DFT results

CoPtPdNi (space group Cmmm), +1.5% uniaxial strain along [001] by EAM (force field) -> mean atomic volume 13 Å^3/atom
Ca2Cl3Br (space group P3m1) by PBE+D3(BJ) -> lowest optical-branch frequency at the BZ center (negative for an imaginary mode) 26.72 cm⁻¹, ⟨ε$_∞$⟩ 2.898
rhombohedral NiCu$_3$Al (space group #160) by EAM (force field) -> K$_0$ 85 GPa
Cd8Se5Te3 (space group P3m1), -3% biaxial strain in the (0001) plane, other dimensions held by PBEsol -> average nearest-neighbor distance 2.629 Å, d$_{min}$(Te–first shell) 2.721 Å, maximum first-shell Te–neighbour separation r$_{max}$ 2.760 Å
tetragonal MnNi$_3$Al$_2$ (space group #123), under uniaxial strain of -0.75% in the [100] direction by PET-OMat-S (machine-learned potential) -> mean atomic volume 12 Å^3/atom
hexagonal Ag$_6$MnO$_4$ (space group #186), using the Na$_6$MnO$_4$ cell parameters by PBEsol -> net magnetic moment μ 0.2 μ_B/atom
monoclinic ordered W$_{0.5}$Mo$_{0.5}$Se$_2$ (space group #12), uniaxial [010] strain of -4.5%, laterally clamped by PBE+D3(BJ) (remark: doubtful) -> hole effective mass m$_h$* harmonically averaged over directions 1.013 m_0
monoclinic Na$_2$ZnSiO$_4$ (space group #7), (001) in-plane biaxial strain of -1.2% by revPBE (remark: doubtful) -> hole effective mass m$_h$* harmonically averaged over directions 2.961 m_0
RbCeOSe (space group Pmm2), +3.6% biaxial strain in the (001) plane by PBE+D3(BJ) -> average DOS within approximately ±0.2 eV of the Fermi level 1.353 states/eV per atom, avg. Fermi velocity v$_F$ 0.460 10⁵ m/s, degree of spin polarisation around E$_F$ 96.32 %, highest spin magnetic moment among all atomic sites 0.856 Bohr magnetons
tetragonal MnFePt$_6$ (space group #123), (001) in-plane biaxial strain of +3% by PBE -> mean atomic volume 15 Å^3/atom
Ge2N2O (space group Cmc21) by LDA -> hole effective mass m$_h$* harmonically averaged over directions 1.716 m_0
rhombohedral ordered Mg$_{0.5}$Zn$_{0.5}$O (space group #166) by PBEsol -> unit-cell edge length a 3.007 Å, cell length c 14.62 Å, density 5.295 g/cm3, average nearest-neighbor distance 2.111 Å, d$_{min}$(Zn–first shell) 2.141 Å, maximum first-shell Zn–neighbour separation r$_{max}$ 2.141 Å
trigonal CoAgAl (space group #156) by PBE -> unit-cell edge length a 2.805 Å, cell length c 6.392 Å, density 7.387 g/cm3, average nearest-neighbor distance 2.548 Å, d$_{min}$(Ag–first shell) 2.772 Å, maximum first-shell Ag–neighbour separation r$_{max}$ 2.832 Å
trigonal ordered Mg$_{0.75}$Hg$_{0.25}$S$_{0.25}$Te$_{0.75}$ (space group #156) by PBEsol -> mean atomic volume 31 Å^3/atom
monoclinic Si$_2$GeP$_4$ (space group #11) by PBE -> formation enthalpy 0.1 eV/atom
monoclinic Cd$_2$Mn$_3$O$_8$ (space group #12), (010) in-plane biaxial strain of +1.5% by PBEsol+U -> net magnetic moment μ 0.7 μ_B/atom
hexagonal Mg$_2$Ni (space group #180), (11$\bar{2}$0) in-plane biaxial strain of +0.5% by r2SCAN -> average DOS within approximately ±0.4 eV of the Fermi level 0.476 states/eV per atom
trigonal In$_9$Al$_2$GaTe$_3$Se$_9$ (space group #157) by PBE+D3(BJ) -> electron effective mass 0.09 m_0
TaNbO5 (space group I4mm) by revPBE -> calculated E$_{gap}$ 1.4 eV
monoclinic B$_2$NSb (space group #8) by HSEsol -> calculated E$_{gap}$ 0.0 eV
TiPTe$_3$, free-standing 2D crystal by r2SCAN (remark: doubtful) -> density of states at the Fermi energy 0.200 states/eV per atom, degree of spin polarisation around E$_F$ -9.08 %, highest spin magnetic moment among all atomic sites 0.956 Bohr magnetons
hexagonal NbWSe$_4$ (space group #187) by rev-vdW-DF2 -> average DOS within approximately ±0.2 eV of the Fermi level 0.474 states/eV per atom
Sc2AlGaN4 (space group P-1), P-1 order with 80% unlike pairs by PBE -> K$_0$ 201 GPa
ReMo2WS8 (space group P-6m2), +2.4% biaxial strain in the (0001) plane by PBE+D3(BJ) -> mean atomic volume 18 Å^3/atom